At the PBEsol ΔSCF on r2SCAN+rVV10 geometries level, a surface Ti atom (bonded to 5 N, and to Si of the adsorbate; 0.1 Å below the adsorbate-free surface's top heavy atom) beside reacted Si(nPr)Cl3 (split into C3H7Cl2Si (on Ti) and Cl (on Ti)) on bare, unpassivated (100) TiN (adsorbate coverage of 0.86 per nm²) (remark: its lab check passed, but had no case like this; its calibration, in a metal, may not carry over; other products may be lower) shows a Ti 2p3/2 binding energy (referenced to the Fermi level, calibrated to one measured line) of 454.69 eV.